DFT results

manganese(II) hexafluorotitanate (#2) by DFT-HSE06 → enthalpy of formation -3.4 eV per atom